Computed values

formula	case	functional	remark	core-level Si 2p3/2 binding energy (from the vacuum level of the adsorbate-free surface, calibrated to one measured line) [eV]	core-level Si 2p3/2 binding-energy shift (relative to the substrate's own line) [eV]
Si(100)(2×1) with 0.5 ML NH2 and 0.5 ML H paired on each dimer, with NH2 confined to one side of the row	surface Si atom (bonded to H and 2 Si, and to O of the adsorbate; 1.6 Å below the adsorbate-free surface's top heavy atom) beside reacted MoO2Cl2 (split into Cl2MoO (on N) and O (on Si)), coverage 0.85 per nm²	HSE06 ΔSCF on r2SCAN+rVV10 geometries	its lab check passed, but had no case like this; other products may be lower	104.62	1.26
hydroxylated α-cristobalite SiO2(101) (single silanols, 4.9 OH/nm²)	surface Si atom (bonded to 3 O, and to Si of the adsorbate; 1.7 Å below the adsorbate-free surface's top heavy atom) beside reacted SiH2 (turned into H3OSi (with OH from the slab, on Si)), coverage 0.61 per nm²	HSE06 ΔSCF on r2SCAN+rVV10 geometries	its lab check passed, but had no case like this; other products may be lower	107.86	-0.83